DFT results

tetragonal Al4Pd3Ca2Si (space group P-4m2) by r²SCAN => mean Bader effective charge QB of Ca 1.40 e, mean Bader effective charge QB of Pd -2.39 e, mean Bader effective charge QB of Al 1.48 e, mean Bader effective charge QB of Si -1.54 e
MnNi2Ir (space group I-4m2) by r2SCAN + SOC => magnetic anisotropy constant K -10.9 MJ/m³, magnetocrystalline anisotropy energy -1.6 meV per magnetic atom
monoclinic IrCu2Na3O6 (space group C2/m) by r2SCAN shifted to the HSE06 gap => photon energy at which the direct absorption coefficient reaches 10 μm⁻¹ 0.73 eV, η_max of an ideal 0.5 μm thick solar cell (direct transitions only) 9.8 %
monoclinic AlGaZn2Ag (space group P21/m) by r²SCAN => Ag 4d orbital occupancy per atom 9.8, barycentre of the filled part of the Ag 4d band referenced to the Fermi energy -5.48 eV, Zn 3d orbital occupancy per atom 10, barycentre of the filled part of the Zn 3d band referenced to the Fermi energy -7.90 eV, Ga 4s orbital occupancy per atom 1.3, barycentre of the filled part of the Ga 4s band referenced to the Fermi energy -6.66 eV